Computed values

compound & case & method & remark & result \\
\hline
α-cristobalite SiO2(101) with a single-silanol surface concentration of 4.9 × 10¹⁴ cm⁻² & reaction O-Si(SiCl3)(OH)2* + H2O → O-Si(OH)3* + SiHCl3 (co-reactant's ligand exchange; following O-H* + Si2Cl6 → O-Si(SiCl3)Cl2* + HCl and then O-Si(SiCl3)Cl2* + H2O → O-Si(SiCl3)Cl(OH)* + HCl and then O-Si(SiCl3)Cl(OH)* + H2O → O-Si(SiCl3)(OH)2* + HCl; the grafted Si is bonded to one O of the surface; SiCl3 = trichlorosilyl), 1.63 nm² cell & transition-state theory on HSE06-D3(BJ)//r2SCAN+rVV10 & r2SCAN+rVV10 missed its lab check on barriers; a higher saddle may lie on the way & common logarithm of the reaction rate in s⁻¹ per open site under 1 Torr of reactant gas at 100 °C -4.6; common logarithm of the reaction rate in s⁻¹ per open site under 1 Torr of reactant gas at 200 °C -3.4; common logarithm of the reaction rate in s⁻¹ per open site under 1 Torr of reactant gas at 300 °C -2.6; common logarithm of the reaction rate in s⁻¹ per open site under 1 Torr of reactant gas at 400 °C -2.1; log10 of the rate constant (s⁻¹) for reaction from the adsorbed state at 100 °C -3.7; log10 of the rate constant (s⁻¹) for reaction from the adsorbed state at 200 °C -0.6 \\
Ge(100)-(2×1), with one F on each dimer atom & etch step (*Ge)2(*GeF)GeF + H2O(g) → (*Ge)2GeF(OH) + *GeHF (H2O breaking the Ge-Ge dimer bond), 1.28 nm² cell & transition-state theory on RPBE//r2SCAN+rVV10 & r2SCAN+rVV10 missed its lab check on barriers & log10 of the elementary-step rate per free surface site in s⁻¹ from the gas at p = 1 Torr and T = 25 °C -7.9; log10 of the elementary-step rate per free surface site in s⁻¹ from the gas at p = 1 Torr and T = 250 °C -3.6; log10 of the elementary-step rate per free surface site in s⁻¹ from the gas at p = 1 Torr and T = 600 °C -1.2; log10 of the rate constant in s⁻¹ for reaction from the adsorbed state at 25 °C 0.6 \\